Computed values

Within PBEsol on HSE06 geometries, a nitrogen-on-oxygen substitution (N_O) in bixbyite diindium trioxide (defect charge +2, electron spin 1/2, point symmetry ~C1) is found to have a total indium spin population of 0.02 electrons, a total nitrogen spin population of 0.57 electrons and a total oxygen spin population of 0.40 electrons.